crystal & space group & method & V/N [A^3/atom] \\
\hline
monoclinic SnSiGe2 & Cm & PET-OMAD-S (machine-learned potential) & 24.6 \\